Calculated properties

| crystal | system | theory | remark | result |
|---|---|---|---|---|
| S on O's site near the interface of amorphous Al2O3 on monolayer MoS2 | distance to interface 1 = 1.0 Å, in a-Al<sub>2</sub>O<sub>3</sub>, Al coordination number 3 | HSE06+D3(BJ) | one site in one model; a metastable level; includes a wider rearrangement of the stack; not converged with the cell's size; this method missed its lab check | trap energy above the valence band of 1L MoS<sub>2</sub>, +2/+1 transition 0.88 eV; transition level below conduction band of monolayer MoS2 (+2/+1) 1.24 eV; thermodynamic charge-state transition energy (+2/+1) measured from the valence band top of amorphous Al<sub>2</sub>O<sub>3</sub> 1.46 eV; E<sub>c</sub> − E(+2/+1), amorphous Al<sub>2</sub>O<sub>3</sub> 3.97 eV; trap energy above the valence band of 1L MoS<sub>2</sub>, +1/0 transition 0.48 eV; transition level below conduction band of monolayer MoS2 (+1/0) 1.64 eV |
| near-interface hydrogen interstitial in a-HfO<sub>2</sub>/ML-MoS<sub>2</sub> | layer: amorphous HfO<sub>2</sub>, distance from interface 1: 4.3 Å, bonded atoms: 1 Hf + 1 O (charge +1), 2 Hf (charge -1) | HSE06+D3(BJ) | one site in one model; a metastable level; its depth differs with its charge; this method missed its lab check | trap energy above the valence band of 1L MoS<sub>2</sub>, 0/-1 transition 0.78 eV; transition level below conduction band of monolayer MoS2 (0/-1) 1.34 eV; thermodynamic charge-state transition energy (0/-1) measured from the valence band top of amorphous HfO<sub>2</sub> 1.63 eV; E<sub>c</sub> − E(0/-1), amorphous HfO<sub>2</sub> 3.92 eV |